DFT results

optB88-vdW gives tetragonal C3Ta2Zr (space group I4/mmm, no. 139) (uniaxially strained by -1.2% along [100]) a calculated band gap of 0.0 eV.
PBEsol predicts that tetragonal CaCl3Rb (space group P4/mbm, no. 127) has a mean atomic volume of 29 A^3/atom.
r2SCAN predicts that orthorhombic AgIr2Ru4 (space group Imm2, no. 44) (pressure: 2 GPa) has a lattice constant a of 2.706 Å, a b-axis lattice constant of 3.805 Å, a unit cell dimension c of 19.26 Å, a calculated density of 15.02 g cm⁻³, an average nearest-neighbor distance of 2.650 Å and a min. Ag–1NN distance of 2.706 Å.
HSE06 gives monoclinic Ca2MoO5 (space group C2, no. 5) a mean atomic volume of 15 A^3/atom.
r2SCAN predicts that PbSn5S6 (space group C2/m) has a calculated density of 5.522 g cm⁻³, an average nearest-neighbor distance of 2.864 Å, a lattice constant a of 7.162 Å, a b-axis lattice constant of 12.37 Å, a unit cell dimension c of 7.147 Å and an angle between the a and c axes of the conventional cell of 109.4 deg.
r2SCAN gives monoclinic Al3Ge2SiSr3Zn6 (space group C2, no. 5) a mean atomic volume of 20 A^3/atom.
HSE06 gives CaPt3B (space group P4mm) (remark: without LO-TO splitting) a highest phonon wavenumber at q = 0 (without LO–TO splitting) of 604 cm⁻¹.
PBEsol gives tetragonal Ag5Sn2 (space group P4/mmm, no. 123) (remark: without LO-TO splitting) a highest phonon wavenumber at q = 0 (without LO–TO splitting) of 160 cm⁻¹.